Simulation summary

At the r2SCAN level, B22 Be4 Zr13 [P6̄] shows an energy released on reaction with solid magnesium of 0.00 eV per Mg atom and a first-step magnesium uptake by weight of starting material of 0.0 %.
According to r2SCAN, YO [R-3m] (remark: the crystal is unstable) has an energy released on reaction with solid magnesium of 0.76 eV per Mg atom.
According to vdW-DF-cx, Hf1 Mg2 N2 [P3̄m1] has an energy released on reaction with solid magnesium of 0.00 eV per Mg atom.
At the r2SCAN level, Mg1 O1 Sc3 [Pm3̄m] shows an energy released on reaction with solid magnesium of 0.02 eV per Mg atom and a first-step magnesium uptake by weight of starting material of 83.2 %.
At the r2SCAN level, HoNi4Al [Cmmm] shows an energy released on reaction with solid magnesium of 0.15 eV per Mg atom and a first-step magnesium uptake by weight of starting material of 3.6 %.
According to r2SCAN, Sc₂NbWC₃H [R3m] (remark: the crystal is unstable) has an energy released on reaction with solid magnesium of 0.01 eV per Mg atom.
At the r2SCAN level, Mg1 Pt1 Y1 [P6̄2m] shows an energy released on reaction with solid magnesium of 0.02 eV per Mg atom and a first-step magnesium uptake by weight of starting material of 17.3 %.
According to r2SCAN, L12 ErAl₃ has an energy released on reaction with solid magnesium of 0.00 eV per Mg atom and a first-step magnesium uptake by weight of starting material of 0.0 %.
According to r2SCAN+rVV10, Sc2 Te3 Y1 [P6₃/mmc] (remark: the crystal is unstable) has an energy released on reaction with solid magnesium of 0.11 eV per Mg atom.